formula	case	functional	remark	result
cinnabar HgTe	promethium dopant on a mercury site	hybrid DFT (HSE06)	4f levels left out	E(+1/0) - E_VBM 0.95 eV; donor ionization energy (+1/0) 0.00 eV
eulytine (Bi4Si3O12)	neutral bismuth vacancy, Bi-rich limit	DFT (r2SCAN)	-	defect formation energy without geometry optimisation 9.59 eV; variation of the total magnetic moment 3 μB